Calculations on H trapped at a vacancy of Ta in TiTaN2 [I41/amd] (H next to 1 N, one Ti atom moved from its own site to a site of Ta) with r2SCAN+rVV10 on rescaled r2SCAN geometries (remark: not checked against measurements; the real crystal is probably full of vacancies, unlike this ideal one; the lone vacancy reconstructs, with one Ti atom moved from its own site to a site of Ta) yield an Eb of interstitial H to the vacancy (no ZPE, Eb > 0 for attraction) of 0.99 eV and a trapping energy of interstitial hydrogen at the vacancy (positive if trapping is favourable, including r2SCAN zero-point energy) of 0.97 eV.